formula	system	method	remark	result
amorphous gallium zinc oxide with an atomic Ga:Zn ratio of 1:5	O atom (bonded to 1 Ga and 2 Zn; 3.93 Å from the defect) at interstitial H (charge +1; as a hydroxyl; nearest metals Zn at 2.4 Å, Zn at 2.4 Å, Zn at 2.6 Å, Zn at 2.8 Å and Zn at 2.8 Å)	DFT (r2SCAN)	such values missed their lab check; a learned potential made the glass; includes a lasting rearrangement of the glass	¹⁷O quadrupolar coupling constant C_Q 5.33 MHz; EFG asymmetry parameter η 0.24
amorphous InGaZnO$_4$ quenched at 270 K/ps	O atom (bonded to 3 In and 1 Ga; 2.91 Å from the defect) at an O vacancy (charge +2; the missing O was bonded to 2 In and 2 Zn; nearest metals In at 2.2 Å, In at 2.4 Å, Zn at 2.7 Å, Zn at 2.9 Å and Zn at 3.1 Å)	LAK on r²SCAN geometries	such values missed their lab check; a learned potential made the glass	¹⁷O quadrupolar coupling constant C_Q -2.80 MHz